Simulation summary

hexagonal Sc₆RuGe₂ (P6̄2m, #189) by N12 → density of states within about 0.2 eV of the Fermi energy 0.866 states/eV per atom
monoclinic AlVNb₂O₈ (Cm, #8) by HSE → total magnetic moment per atom 0.17 Bohr magnetons per atom
cubic LaPdSi (P2₁3, #198) by MVS → density of states within about 0.4 eV of the Fermi energy 0.498 states/eV per atom
monoclinic La₃Pd₄Ge₄ (C2/m, #12), Bi atom occupying a Ge lattice site (5-fold site), substituted fraction x = 1/12 by GGA-PBEsol → density of states within about 0.4 eV of the Fermi energy 0.656 states/eV per atom
Ba3SrTa2O9 (P63/m), neutral Ta vacancy, 30-atom cell, from the pure elements by optB88-vdW (remark: doubtful: it includes the strain energy of another functional's geometry) → defect formation enthalpy ΔHf 17.20 eV
B2 MnPd, Cu atom occupying a Mn lattice site, substituted fraction x = 1/16 by r²SCAN → energy of substitution 0.53 eV
tetragonal CrNi₂ (I4/mmm, #139), (001) surface plane, t_film = 10.7 Å by BLYP → vacuum work function 4.18 eV
trigonal strontium metatantalate (P3̄1m, #162), (112̄0) surface plane, t_film = 7.9 Å by HSE → nearest-neighbor distance averaged over all atoms 1.971 angstrom, distance between the top and bottom atomic planes of the slab 7.171 angstrom, smallest interatomic separation 1.776 angstrom
monoclinic lanthanum oxyorthosilicate (P2₁/c, #14), Fe atom occupying a Si lattice site, substituted fraction x = 1/4 by r²SCAN → total magnetization of the cell 4 Bohr magnetons, maximum atom-resolved spin moment 2.923 Bohr magnetons
rhombohedral Rb₂ScInCl₆ (R3̄, #148), neutral H interstitial, supercell size: 30 atoms by GGA-PBEsol (remark: doubtful: the result may have an error that comes from the set-up or the analysis) → maximum atom-resolved spin moment 0.174 Bohr magnetons
monoclinic Tl₃In₂I₅ (C2/m, #12), (100) surface plane, t_film = 14.0 Å by HISS (remark: doubtful: it includes the strain energy of another functional's geometry) → γ_surf 0.13 J/m^2
tetragonal silica (I4̄2d, #122) by r2SCANh → computed largest spacing between adjacent energy levels near the Fermi level 7.465 eV, computed energy gap between occupied and unoccupied states 7.465 eV; vs measured: SiO2 (quartz, P3121): band gap = 9.0 eV (approximate)
monoclinic ordered Hf₀.₂₅Zr₀.₂₅Ti₀.₅SSe (C2/m, #12) by r2SCAN+D3(BJ) (remark: doubtful: the cell and its end members may not have kept one structure) → energy of mixing ΔE_mix (reference states: ZrTiS₂Se₂ and HfTiS₂Se₂, both in space group P2/m) 0.194 meV atom⁻¹
monoclinic ordered KRhSe₀.₅S₁.₅ (Cm, #8) by RPA@r2SCAN → formation energy -0.92 eV/atom
tetragonal Rh₃Si (I4/mcm, #140) by r2SCAN+SOC → density of states within about 0.2 eV of the Fermi energy 0.813 states/eV per atom
triclinic V₂Ga₃ (P1̄, #2) by r²SCAN → V/N 14.3 A^3/atom
trigonal tellurium (P3₁21, #152), (0001) surface plane, t_film = 4.0 Å by HSE (remark: doubtful) → vacuum work function 4.43 eV; vs measured: Te (A8, P3121): work function = 4.76 eV (photoelectric)
rhombohedral ordered InP₀.₈As₀.₂ (R3̄m, #166) by PET-MAD-S 1.6 (machine-learned potential) → V/N 21.2 A^3/atom
monoclinic ordered AlSCl₀.₅Br₀.₅ (Cm, #8), N atom occupying a S lattice site (site 2 of 2), substituted fraction x = 1/12 by MACE-MPA-0+D3(BJ) (machine-learned potential) → energy of substitution 0.87 eV
tetragonal In₆As₅Sb (P4̄m2, #115) by SOGGA → formation energy -0.12 eV/atom
Sr3CaZn2 (P4/mmm), (110) surface, 5.5 Å film by HSE (remark: doubtful) → density of states within about 0.2 eV of the Fermi energy 0.734 states/eV per atom
cubic zinc diselenide (Fm3̄m, #225) by HSE → computed bandgap energy 0.00 eV
monoclinic Pb₃Hg₃SeTeS₄ (Cm, #8) by GGA-PBEsol → electron band mass 0.25 m0
tetragonal Cu₂SiSe₄ (I4̄2m, #121), (101) surface plane, t_film = 18.9 Å by r²SCAN → computed bandgap energy 0.00 eV